At the r2SCAN+rVV10 level, F2 adsorbed on bare Ti-terminated TiN(111) (coverage 1.08 per nm², reacted: split into 2 × F (on Ti), 1 F-F bond opened) (remark: this method missed its lab check; the slab's magnetism is unchecked; the slab's magnetism is probably much exaggerated) shows a reactive adsorption energy from the gas (negative if exothermic) of -11.26 eV.
According to r2SCAN+rVV10, ClF3/hydroxylated bixbyite Y2O3(111), bridging OH density 3.1 nm⁻² (coverage 0.52 per nm², reacted: split into F2Cl (on O and Y) and F (on Y), 1 Cl-F bond opened) (remark: not checked against measurements; other products may be lower) has a reactive adsorption energy from the gas (negative if exothermic) of -4.70 eV.
At the r2SCAN+rVV10 level, SiI4 adsorbed on bare monoclinic HfO2(-111) (coverage 0.76 per nm², reacted: split into SiI3 (on Hf and O) and I (on Hf), 1 I-Si bond opened) (remark: not checked against measurements; other products may be lower) shows a reactive adsorption energy from the gas (negative if exothermic) of -3.31 eV.
At the r2SCAN+rVV10 level, SiMe3Cl adsorbed on bare rutile GeO2(110) (coverage 0.93 per nm², reacted: split into SiC3H9 (on O) and Cl (on Ge), 1 Si-Cl bond opened) (remark: not checked against measurements; depends on the slab's thickness; other products may be lower) shows a reactive adsorption energy from the gas (negative if exothermic) of -1.94 eV.